At the GGA-PBEsol level, orthorhombic Pb3SnSeTe2S (Pmm2, No. 25) (Pmm2 order with 62% unlike pairs) shows a total energy minus that of the Pmm2 configuration in which 46% of pairs are unlike of 26.49 meV atom⁻¹.